Calculated properties

According to PBEsol ΔSCF on r²SCAN+rVV10 geometries, an Al atom (in C4H13AlN; bonded to 2 H and N, and to 2 O of the surface) of the adsorbed product of the step O-H* + AlH3(NEtMe2) → O-AlH2(NEtMe2)* + H2 on hydroxylated α-Al2O3(0001), with 15.3 bridging OH per nm² (coverage 0.73 per nm²) (remark: not checked against measurements; the product may have lower forms) has a core-level Al 2p3/2 binding-energy shift (relative to Al bonded to 3 H and N in gaseous AlH3(NEtMe2)) of -1.16 eV. At the PBEsol ΔSCF on r²SCAN+rVV10 geometries level, a surface Al atom (bonded to 3 N, and to Cl of the adsorbate; 0.1 Å above the adsorbate-free surface's top heavy atom) beside reacted Cl2 (split into Cl (on Al) and Cl (on N)) on clean AlN(10-10) surface (adsorbed at an areal density of 1.08/nm²) (remark: its lab check passed, but had no case like this; other products may be lower) shows a core-level Al 2p3/2 binding-energy shift (relative to the substrate's own line) of 1.01 eV.